sulfur on Al sites in the Al3Sc(111) / N-terminated TiN(111) coincidence interface, one solute atom per 0.87 nm², with TiN strained -3.4% and -3.4% to fit a 1:4 surface-cell match at 0° rotation
functional: DFT-r2SCAN
remark: not checked against measurements; an idealized interface, with no sites tried inside the TiN; the conductor would break within itself first
free-surface segregation energy E_seg^FS (solute on the TiN fracture surface, referenced to a substitutional site in bulk Al3Sc, negative if bound): 0.41 eV